Simulation summary

| compound | symmetry | method | spectral position of the reflectivity minimum [nm] | R at the reflectance dip [%] |
|---|---|---|---|---|
| Li4AgGe | Cmcm | r²SCAN | 410 | 44 |
| La3Ga2Ge3 | I4cm | r²SCAN | 630 | 49 |
| hexagonal Hf3Ni2Cu3 | No. 189 | r²SCAN | 520 | 48 |
| orthorhombic Sr2NiCuGe4 | No. 38 | r²SCAN | 530 | 38 |
| Am2TiO4 | I4/mmm | r2SCAN+U | 580 | 9 |
| tetragonal LaRh2Al2 | No. 129 | r²SCAN | 630 | 52 |
| Mg3Zn13 | Amm2 | r²SCAN | 480 | 80 |
| tetragonal YSc3Pd4 | No. 123 | r²SCAN | 410 | 21 |
| cubic TiIrCuGa | No. 216 | r²SCAN | 400 | 42 |
| orthorhombic Ca3Pt2Sn7 | No. 65 | r²SCAN | 460 | 49 |
| Sr2MgNi3Sn4 | P-4m2 | r²SCAN | 450 | 34 |
| hexagonal La2PdP2 | No. 194 | r²SCAN | 420 | 32 |